{"compound": "Cs2CaC2O6", "space_group": "No. 166", "method": "r2SCAN shifted to the HSE06 gap", "real part of the refractive index at 589 nm with the electric field perpendicular to c": 1.70, "c-axis refractive index at 589 nm": 1.55}